First-principles data

According to ωB97M-V//ωB97X-D3(BJ), the gas-phase dissociative ionization e⁻ + WCp(CO)2(NO) → WCp(CO)2 + NO⁺ + 2 e⁻ (remark: not checked against measurements; far from the other functionals; a ground state's spin is unsure) has a thermochemical threshold energy at 0 K of 13.09 eV.
According to r2SCAN meta-GGA, interstitial N next to interstitial N in monoclinic HfO2 (P21/c) (charge +2, at a 3-fold site of O, C1 symmetry, local vibrational mode: the 2nd highest of 4) (remark: its lab check passed, but had no case like this) has a harmonic wavenumber of 1230 cm-1, a harmonic wavenumber (¹⁵N in place of ¹⁴N at both of the defect's N) of 1202 cm-1 and a harmonic wavenumber (¹⁸O in place of ¹⁶O at an O 1.31 Å from the defect's N) of 1211 cm-1.
At the rev-vdW-DF2 level, adsorbed SiHOC(CH3)(CHC(CH3)(O)) on Rh(111) shows a net Bader charge on the adsorbate of 0.23 e, a work function change on adsorption (one adsorbate per 1.01 nm²) of -0.65 eV and a highest harmonic wavenumber of the adsorbate of 3050 cm-1.
At the PBE0-D3(BJ)/SMD//B3LYP-D4 level, the aqueous cleavage of the Si-O bond of SiF3-OGe(OH)3 (a cluster model of SiGe's oxide) by water (helped by H3PO4) (3 further explicit waters, etchant at 1 mol/L, associative path) (remark: this method missed its lab check) shows a Gibbs energy of the third intermediate relative to the separated reactants (adduct, 25 °C) of 23.4 kJ/mol, a Gibbs energy of the fourth transition state relative to the separated reactants (H transfer, 25 °C) of 26.9 kJ/mol, a Gibbs energy of the fourth intermediate relative to the separated reactants (adduct, 25 °C) of 15.8 kJ/mol, a Gibbs energy of the fifth intermediate relative to the separated reactants (adduct, 25 °C) of 27.9 kJ/mol and a Gibbs energy of the product complex relative to the separated reactants (25 °C) of 26.4 kJ/mol.